formula & symmetry & system & method & remark & result \\
\hline
MgZr2Ge & P4/mmm & - & SG4 & - & mean atomic volume 19.2 Å^3/atom \\
PtBa3O4 & I4/mmm, no. 139 & (001) biaxial strain, ε = -0.5% & DFT (PBEsol) & - & mean atomic volume 17.5 Å^3/atom \\
Ni3Pd & I4/mmm & - & HSE06 hybrid DFT & - & C13 118.2 GPa; C33 207.6 GPa; C44 85.96 GPa; largest local magnetic moment (spin contribution) 1.107 μ_B; Poisson's ratio νH in the Hill approximation 0.319; aggregate compressional wave velocity VP 4.890 km s⁻¹ \\
Sn3Cu2 & P-3m1, no. 164 & - & HSE06 hybrid DFT & without LO-TO splitting & highest optical phonon frequency at Γ 152 cm^-1 \\
ordered Mg0.2Hg0.8S & I-4m2, no. 119 & - & HISS & - & mean atomic volume 24.8 Å^3/atom \\
Ti3SnC2Ge2 & Pmm2, no. 25 & - & optB88-vdW & doubtful: it includes the strain energy of another functional's geometry & E_form 0.12 eV per atom \\
TlLi2AsCl6 & R-3, no. 148 & - & RS-DDH & - & calculated VBM–CBM gap 4.59 eV \\
RuHfTi4 & P4/mmm, no. 123 & - & DFT-LDA & - & calculated VBM–CBM gap 0.00 eV \\